Crystal, System, Functional, Remark, Result
a free-standing (101) film of 6 cation layers cut from tetragonal (P42/nmc) HfO2, "indexed on a 3.6 × 3.6 × 5.2 Å cell, 1×2 cell, bare, doped with 2 La for Hf and 1 O vacancy per 89 Å² cell, dopants in the second cation layer", r2SCAN+rVV10, not checked against measurements; the doped film is only metastable, solution energy (taking up hexagonal La2O3 and giving off monoclinic HfO2) -0.433 eV per La; change on doping in the vacuum-level step (face near the dopants minus far face) -0.10 eV
gas-phase dissociation ScCl2(OMe)⁺ → ScCl2⁺ + OCH3, -, ωB97M-V//ωB97X-D3(BJ), not checked against measurements, dissociation energy at 0 K 2.06 eV